Q: What does ωB97M-V/SMD//B3LYP-D4 give for the Si–N bond-breaking reaction between H3PO4 and Si(NH2)2-NH in the Si3N4 model ring Si(NH2)2NH(SiH2NH)3 under aqueous conditions (3 extra explicit H2O, [etchant] = 1 M, associative pathway) (remark: this method missed its lab check; ωB97M-V's Si-N barriers are far below those from measured etch rates)?
A: The Gibbs free energy barrier at 25 °C (largest rise from the reactants or any preceding minimum) is 32.0 kJ/mol, the log10(k_Eyring/s⁻¹) per bond at 25 °C with 1 mol/L etchant is 7.2 and the log10 k_Eyring (second order, per bond, k in L mol⁻¹ s⁻¹, dilute limit, 25 °C) is 9.5.

Q: What does PBE0-D3(BJ)/SMD//B3LYP-D4 give for the aqueous cleavage of the Si-Sb bond of SiF3-SbH2 (a cluster model of antimony-doped silicon) by F⁻ (3 extra explicit H2O, [etchant] = 1 M, associative pathway) (remark: this method missed its lab check; rough, as its top isn't a saddle)?
A: The Gibbs free energy barrier at 25 °C (largest rise from the reactants or any preceding minimum) is 36.3 kJ/mol and the log10(k_Eyring/s⁻¹) per bond at 25 °C with 1 mol/L etchant is 6.4.

Task: estimate the LC-ωPBE-D3(BJ)/SMD//B3LYP-D4 result for the breaking of the Si-N bond by HF2⁻(aq) in SiN_x modeled as the cluster Si(NH2)3-NH2 (plus 2 explicit H2O, etchant conc. 1 M, proceeding associatively on a path other than the lowest found) (remark: this method missed its lab check; ωB97M-V's Si-N barriers are far below those from measured etch rates).
Answer: Gibbs free energy barrier at 25 °C (largest rise from the reactants or any preceding minimum) 47.3 kJ/mol

Task: estimate the LC-ωPBE-D3(BJ)/SMD//B3LYP-D4 result for the aqueous cleavage of the Si-O bond of Si(OSiH3)F2-OSiH3 (a cluster model of SiO2) by NH2OH (by its O) (3 further explicit waters, etchant at 1 mol/L, associative path) (remark: this method missed its lab check).
Answer: Gibbs free energy barrier at 25 °C (largest rise from the reactants or any preceding minimum) 45.1 kJ/mol

Task: estimate the r2SCAN-D4/SMD//B3LYP-D4 result for the aqueous cleavage of the Hf-N bond of Hf(OH)3-NHHf(OH)3 (a cluster model of the oxidised surface of a nitride of Hf) by OH⁻ (3 further explicit waters, etchant at 1 mol/L, hydrolysis) (remark: this method missed its lab check; the metal has fewer neighbors than in many solids, so may react far more easily than its film; the metal may hold too few waters; ωB97M-V's barriers on metals are below measured ones; forms with a further bridge, which can be much lower, were left out).
Answer: Gibbs free energy barrier at 25 °C (largest rise from the reactants or any preceding minimum) 51.7 kJ/mol and log10(k_Eyring/s⁻¹) per bond at 25 °C with 1 mol/L etchant 3.7

Task: estimate the PBE0-D3(BJ)/SMD//B3LYP-D4 result for the aqueous oxidation of the Cd-Te bond of Cd(OH)(H2O)2-TeH (a cluster model of CdTe) by H2O2 (3 further explicit waters, etchant at 1 mol/L, multistep oxidation) (remark: this method missed its lab check; B3LYP-D4 and ωB97M-V disagree, so the saddle may be misplaced; the metal has fewer neighbors than in many solids, so may react far more easily than its film; the metal may hold too few waters; ωB97M-V's barriers on metals are below measured ones).
Answer: effective activation Gibbs energy at 25 °C (maximum rise above the lowest preceding minimum, reactants and off-path minima included) 80.7 kJ/mol and log10(k_Eyring/s⁻¹) per bond at 25 °C with 1 mol/L etchant -1.3

Task: estimate the r2SCAN-D4/SMD//B3LYP-D4 result for the aqueous cleavage of the Ga-O bond of [Ga(OH)3-OSi(OH)3]⁻ (a cluster model of a silicate of Ga) by HF2⁻ (3 further explicit waters, etchant at 1 mol/L, a path on which the metal first binds the new group) (remark: this method missed its lab check; continuum solvation is poor at so high a charge; the metal has fewer neighbors than in many solids, so may react far more easily than its film; the metal may hold too few waters; ωB97M-V's barriers on metals are below measured ones; forms with a further bridge, which can be much lower, were left out).
Answer: Gibbs free energy barrier at 25 °C (largest rise from the reactants or any preceding minimum) 38.9 kJ/mol and log10(k_Eyring/s⁻¹) per bond at 25 °C with 1 mol/L etchant 6.0

Task: estimate the PBE0-D3(BJ)/SMD//B3LYP-D4 result for the aqueous cleavage of the In-O bond of In(OH)2(H2O)-OIn(OH)2(H2O) (a cluster model of In2O3) by H2O2 (keeping its O-O bond) (3 further explicit waters, etchant at 1 mol/L, an alternative to the lowest path found, a path on which the metal first binds the new group) (remark: this method missed its lab check; the metal has fewer neighbors than in many solids, so may react far more easily than its film; the metal may hold too few waters; ωB97M-V's barriers on metals are below measured ones; forms with a further bridge, which can be much lower, were left out).
Answer: Gibbs free energy barrier at 25 °C (largest rise from the reactants or any preceding minimum) 35.3 kJ/mol